[DFT-r2SCAN] Sc2ZrNiAu2Al3, film, in (010) orientation,, approximately 12 Å in thickness, {10-10}-oriented in the parent hexagonal frame, silver in place of the outermost gold: work function = 3.72 eV
[DFT-r2SCAN] BaBiBO4 (P-1), neutral B vacancy, 28-atom cell, from the pure elements: formation energy = 9.52 eV
[GAM] AcGaF6 (11-20) (R-3m, rhombohedral), 10.7 Å thick layer: electron affinity = 2.75 eV
[DFT-r2SCAN] Cu4Sn (P4/nbm, tetragonal): density of states within about 0.4 eV of the Fermi level = 0.284 states/eV per atom